optB88-vdW//r2SCAN+rVV10 predicts that the reaction O-H* + Ru(EtCp)2 → O-Ru(EtCp)* + EtCpH (Ru(EtCp)2 = bis(ethylcyclopentadienyl)ruthenium) at a full inhibitor layer of (dimethylamino)trimethylsilane (bound by SiMe3(NMe2) + H* → SiC3H9* + C2H7N; 0.7 per nm²) on methyl-terminated amorphous SiO2 with residual OH (2.8 Si-CH3 and 1.4 OH per nm²), a model of SiOCH (1.45 nm² periodic slab model) (remark: not checked against measurements; one patch of a glass that a learned potential made; the slab may have a lower form) has a transition-state energy (relative to the separated reactants) of 1.38 eV, an activation barrier (from the adsorbed state) of 2.36 eV, a shift of the transition-state energy by the inhibitor (inhibited less uninhibited surface, each at its best site) of 0.57 eV, a reaction energy (from the separated reactants to the adsorbed products) of 0.60 eV and a reaction energy (from the separated reactants to the separated products) of 2.09 eV. rev-vdW-DF2//r2SCAN+rVV10 gives the reaction HfCp(NMe2)3 → C11H22HfN3* + H* (by C-H scission; HfCp(NMe2)3 = (cyclopentadienyl)tris(dimethylamido)hafnium) at a full inhibitor layer of thiophene (bound by thiophene → C4H4S*; 2.5 per nm²), less one molecule per cell, on bare Ru(0001) (1.57 nm² cell) (remark: not checked against measurements) a transition-state energy (relative to the separated reactants) of -0.57 eV, an activation barrier (from the adsorbed state) of 0.40 eV, a shift of the transition-state energy by the inhibitor (inhibited less uninhibited surface, each at its best site) of 1.77 eV and a reaction energy (from the separated reactants to the adsorbed products) of -0.85 eV. rev-vdW-DF2//r2SCAN+rVV10 gives the reaction [C2H5O]* + Ru(tmm)(CO)3 → [C2H5O]Ru(tmm)(CO)2* + CO (Ru(tmm)(CO)3 = tricarbonyl(trimethylenemethane)ruthenium) at a full inhibitor layer of ethanol (bound by EtOH → C2H5O* + ½ H2; 6.7 per nm²), less one molecule per cell, on clean (110) surface of tungsten (1.48 nm² periodic slab model) (remark: not checked against measurements; from a constrained structure, not a true saddle; the reference layer relaxed to a lower form) a transition-state energy (relative to the separated reactants) of 4.17 eV and an activation barrier (from the adsorbed state) of 4.41 eV. optB88-vdW//r2SCAN+rVV10 gives the reaction [C4H10O3P]H* + Hf(NEtMe)4 → [C4H10O3P]Hf(NEtMe)3* + HNEtMe (Hf(NEtMe)4 = tetrakis(ethylmethylamido)hafnium) at a full inhibitor layer of butylphosphonic acid (bound by BuPO3H2 + OH* → PC4H10O3* + H2O; 3.3 per nm²) on amorphous HfO2 with 6.7 OH per nm² (1.19 nm² cell) (remark: not checked against measurements; from a constrained structure, not a true saddle; one patch of a glass that a learned potential made) a transition-state energy (relative to the separated reactants) of -0.59 eV and an activation barrier (from the adsorbed state) of 0.51 eV. HSE06-D3(BJ)//r2SCAN+rVV10 gives the reaction N-H* + Hf(NO3)4 → N-Hf(NO3)3* + HNO3 at a full inhibitor layer of acetylacetone (enol) (bound by Hacac + NH2* → C5H7O2* + NH3; 3.4 per nm²) on amorphous Si3N4 surface with 4.3 NH2 nm⁻² and 4.3 NH nm⁻² (1.16 nm² periodic slab model) (remark: not checked against measurements; from a constrained structure, not a true saddle; its edge-sharing tetrahedra may be unusually reactive; one patch of a glass that a learned potential made; the slab has a lower form) a transition-state energy (relative to the separated reactants) of 3.97 eV, an activation barrier (from the adsorbed state) of 5.47 eV and a shift of the transition-state energy by the inhibitor (inhibited less uninhibited surface, each at its best site) of 4.76 eV. ωB97M-V//r2SCAN+rVV10 predicts that the reaction O-[C3H9Si]* + MoO2Cl2 → O-MoOCl2(O[C3H9Si])* at a full inhibitor layer of chlorotrimethylsilane (bound by SiMe3Cl + H* → SiC3H9* + HCl; 2.7 per nm²) on non-crystalline Al2O3 with 7.2 surface OH groups per square nanometer (1.11 nm² periodic slab model) (remark: not checked against measurements; one patch of a glass that a learned potential made; the slab has a lower form) has a transition-state energy (relative to the separated reactants) of 0.85 eV, an activation barrier (from the adsorbed state) of 1.48 eV and a reaction energy (from the separated reactants to the adsorbed products) of -0.46 eV. r2SCAN+rVV10 predicts that the reaction Si-CH3 + H2O → Si-OH + CH4 of one molecule with one Si-CH3 bond in hydrogenated amorphous silicon carbonitride (SiCN:H) with 39% H (modelled as Si36N22C28H54) (at one 1.87 Å bond picked as typical, with the attacked Si bonded to 1 H and 3 C, and the leaving C to 3 H and 1 Si at angles of 105°, 113° and 114° to the bond) (remark: barely checked against measurements; the glass is a bond-switching model; probably about 0.2 eV too low, to judge by coupled cluster on molecules) has a transition-state energy (relative to the free gas and the empty glass) of 1.95 eV and an activation barrier (from the molecule's lowest state beside the bond) of 2.41 eV. r2SCAN+rVV10 predicts that the reaction Ru(PhEt)(Et-chd) → Ru(PhEt)* + Et-chd* (Ru(PhEt)(Et-chd) = (1-ethyl-1,4-cyclohexadiene)(ethylbenzene)ruthenium) at a full inhibitor layer of acetic acid (bound by AcOH → C2H3O2* + ½ H2; 5.6 per nm²) on clean TiN (100) facet (1.78 nm² periodic slab model) (remark: not checked against measurements; a structure isn't fully relaxed; from a constrained structure, not a true saddle) has a transition-state energy (relative to the separated reactants) of 4.31 eV and a shift of the transition-state energy by the inhibitor (inhibited less uninhibited surface, each at its best site) of 4.20 eV.